Computed values

reaction IrF* → Ir* + F* on Ir(211) precovered with 7.3 CO per nm², periodic surface cell of 1.09 square nanometres
functional: harmonic transition-state theory on RPBE//rev-vdW-DF2
remark: the layer rearranges into a lower form than its reference; the layer has a lower arrangement that the search missed
log10 of the reverse rate coefficient in s⁻¹ per surface site at 300 °C, for unit coverages of the reacting species: 10.6

beta-Si3N4 (P63/m), Au on Si's site, net spin 2 μB at charge +1 and 1 μB at charge 0
functional: r2SCAN meta-GGA
remark: the spin is unsure; from an extrapolated curve; such values missed their lab check
energy released on relaxing charge state +1 from the equilibrium geometry of charge state 0 to its own: 0.36 eV
Huang-Rhys parameter for charge state +1, from the relaxed geometry of charge state 0: 5.8